DFT results

| Crystal | Symmetry | Case | Theory | Remark | Calculated band gap [eV] | experiment |
|---|---|---|---|---|---|---|
| SnO | Pmn2<sub>1</sub>, No. 31 | - | HSE06 | - | 2.07 | SnO (P4/nmm): band gap 0.7 eV (indirect, optical absorption) |
| YSc<sub>2</sub>InN<sub>4</sub> | I-4m2, No. 119 | - | HSE03 | - | 1.57 | - |
| zinc-blende SnC | F-43m | - | HSE06 | doubtful: the k-points may have missed a band edge, or a crossing of bands | 2.11 | - |
| Zn<sub>3</sub>S<sub>2</sub>Te | I-4m2, No. 119 | (001)-plane biaxial strain: -4.5%, cell clamped out of plane | HSEsol | - | 2.00 | - |